Computed values

Crystal & System & Theory & Remark & ZPE correction to the permeation activation energy, relative to gaseous N$_{2}$ [eV] \\
\hline
an extra N atom in amorphous W4N & mean over cells & r2SCAN & not checked against measurements; the glass itself settled at a saddle, which makes this unsure; exchange with the host's own atoms wasn't searched, and may be easier; a learned potential made the glass & 0.00 \\